Calculated properties

Calculations on tetragonal ZnGeTeO6 [P42nm] with an optimally tuned hybrid (PBE-based, with a spin-orbit correction) yield a computed Eg,dir − Eg,fund (OT hybrid functional) of 0.00 eV.